Calculated properties

According to r2SCAN+rVV10, LiGa(NH2)4 in P21 has a mean Bader charge (Li) of 0.89 e, a mean Bader charge (Ga) of 1.70 e, a mean Bader charge (N) of -1.35 e and a mean Bader charge (H) of 0.35 e.
At the r2SCAN meta-GGA level, triclinic Al2ZnB28 in P1 shows a mean Bader charge (Zn) of 1.05 e, a mean Bader charge (Al) of 2.42 e and a mean Bader charge (B) of -0.21 e.
According to r2SCAN meta-GGA, tetragonal Sn4RuMg in I4/mcm has a mean Bader charge (Mg) of 1.58 e, a mean Bader charge (Ru) of -1.09 e and a mean Bader charge (Sn) of -0.12 e.
According to r2SCAN+rVV10, α-V2O5 in Pmmn has a mean Bader charge (V) of 2.32 e and a mean Bader charge (O) of -0.93 e.